Q: What does r²SCAN give for a Ga atom (bonded to 4 O; 3.82 Å from the defect) at interstitial H (charge -1; as a hydroxyl; nearest metals Zn at 2.6 Å, In at 2.7 Å, In at 2.7 Å, Zn at 2.9 Å and In at 2.9 Å) in amorphous In-Ga-Zn oxide (In:Ga:Zn = 2:1:2) (remark: such values missed their lab check; a learned potential made the glass; it may ionize in a larger cell; metals trap two of the electrons, and in HSE06 such forms are almost never as stable as charge +1)?
A: The nuclear quadrupole coupling constant C_Q of ⁷¹Ga is -16.4 MHz and the electric field gradient asymmetry parameter is 0.78.

Task: estimate the HSE06 on r²SCAN geometries result for a Ga atom (bonded to 4 O; 3.37 Å from the defect) at an O vacancy (charge 0; the missing O was bonded to 3 In and 1 Ga; nearest metals In at 1.7 Å, In at 2.0 Å, Ga at 2.2 Å, In at 2.7 Å and Ga at 3.3 Å) in amorphous In-Ga oxide (In:Ga = 2:1) (remark: such values missed their lab check; a learned potential made the glass; includes a lasting rearrangement of the glass).
Answer: nuclear quadrupole coupling constant C_Q of ⁷¹Ga 26.9 MHz

Task: estimate the LAK on r²SCAN geometries result for a Ga atom (bonded to 4 O; 2.64 Å from the defect) at interstitial H (charge +1; as a hydroxyl; nearest metals Zn at 2.4 Å, Ga at 2.5 Å, Ga at 2.6 Å, In at 2.8 Å and In at 3.0 Å) in a-InGaZnO4 (low density, 4.75 g/cc) (remark: such values missed their lab check; a learned potential made the glass; includes a lasting rearrangement of the glass).
Answer: nuclear quadrupole coupling constant C_Q of ⁷¹Ga -16.7 MHz

Q: What does HSE06 on r²SCAN geometries give for a Ga atom (bonded to 4 O; 3.79 Å from the defect) at an O vacancy (charge 0; the missing O was bonded to 3 Ga; nearest metals Ga at 1.4 Å, Ga at 1.5 Å, Ga at 2.3 Å, Ga at 3.2 Å and Ga at 3.6 Å) in Ga2O3 in the amorphous phase (remark: such values missed their lab check; a learned potential made the glass)?
A: The nuclear quadrupole coupling constant C_Q of ⁷¹Ga is 19.2 MHz.

Q: What does r²SCAN give for a Ga atom (bonded to 4 O; 3.78 Å from the defect) at an O vacancy (charge +2; the missing O was bonded to 3 Ga; nearest metals Ga at 2.0 Å, Ga at 2.2 Å, Ga at 2.4 Å, Zn at 3.1 Å and Ga at 3.1 Å) in amorphous Ga-Zn oxide (Ga:Zn = 2:1) (remark: such values missed their lab check; a learned potential made the glass)?
A: The nuclear quadrupole coupling constant C_Q of ⁷¹Ga is -19.6 MHz and the electric field gradient asymmetry parameter is 0.82.

Q: What does r²SCAN with semicore states give for a Ga atom (bonded to 4 O at 1.80 to 1.91 Å) in non-crystalline In–Ga–Zn oxide with [In]:[Ga]:[Zn] = 2:1:1 (quenched sample no. 3, free of defects) (remark: such values missed their lab check; a learned potential made the glass)?
A: The nuclear quadrupole coupling constant C_Q of ⁷¹Ga is 23.6 MHz.

Task: estimate the LAK on r²SCAN geometries result for a Ga atom (bonded to 4 O; 3.73 Å from the defect) at an O vacancy holding one H (charge -1; as H on metal; the missing O was bonded to 2 Ga and 2 Zn; nearest metals Ga at 1.5 Å, Ga at 1.6 Å, Zn at 1.9 Å, Zn at 2.4 Å and Zn at 2.9 Å) in amorphous gallium-zinc oxide (1:1 Ga:Zn) (remark: such values missed their lab check; a learned potential made the glass; metals trap two of the electrons, and in HSE06 such forms are almost never as stable as charge +1).
Answer: nuclear quadrupole coupling constant C_Q of ⁷¹Ga 22.7 MHz

Task: estimate the r²SCAN result for a Ga atom (bonded to 4 O at 1.83 to 1.89 Å) (the higher in coupling of 2 such) in amorphous In-Ga-Zn oxide (In:Ga:Zn = 3:1:1) (defect-free, quenched sample 1) (remark: such values missed their lab check; a learned potential made the glass).
Answer: nuclear quadrupole coupling constant C_Q of ⁷¹Ga 22.2 MHz and electric field gradient asymmetry parameter 0.43

Task: estimate the r²SCAN result for a Ga atom (bonded to 4 O at 1.82 to 1.85 Å) in non-crystalline In–Ga–Zn oxide with [In]:[Ga]:[Zn] = 4:2:3 (quenched sample no. 1, free of defects) (remark: such values missed their lab check; a learned potential made the glass).
Answer: nuclear quadrupole coupling constant C_Q of ⁷¹Ga -7.4 MHz and electric field gradient asymmetry parameter 0.12

Q: What does r²SCAN give for a Ga atom (bonded to 4 O at 1.78 to 1.92 Å) in non-crystalline In–Ga–Zn oxide with [In]:[Ga]:[Zn] = 1:3:6 (quenched sample no. 2, free of defects) (remark: such values missed their lab check; a learned potential made the glass)?
A: The nuclear quadrupole coupling constant C_Q of ⁷¹Ga is -21.6 MHz and the electric field gradient asymmetry parameter is 0.29.

Task: estimate the r²SCAN result for a Ga atom (bonded to 4 O; 2.48 Å from the defect) at interstitial H (charge +1; as a hydroxyl; nearest metals Ga at 2.4 Å, Ga at 2.5 Å, In at 2.5 Å, Ga at 2.8 Å and Ga at 2.9 Å) in amorphous indium-gallium oxide (1:5 In:Ga) (remark: such values missed their lab check; a learned potential made the glass).
Answer: nuclear quadrupole coupling constant C_Q of ⁷¹Ga -13.3 MHz and electric field gradient asymmetry parameter 0.55

Q: What does LAK on r²SCAN geometries give for a Ga atom (bonded to 5 O; 2.40 Å from the defect) at an O vacancy holding two H (charge +2; as one H on metal and a hydroxyl; the missing O was bonded to 1 In and 2 Ga; nearest metals Ga at 2.0 Å, In at 2.0 Å, Ga at 2.5 Å, Zn at 3.5 Å and Ga at 3.5 Å) in non-crystalline In–Ga–Zn oxide with [In]:[Ga]:[Zn] = 2:3:1 (remark: such values missed their lab check; a learned potential made the glass)?
A: The nuclear quadrupole coupling constant C_Q of ⁷¹Ga is -14.7 MHz.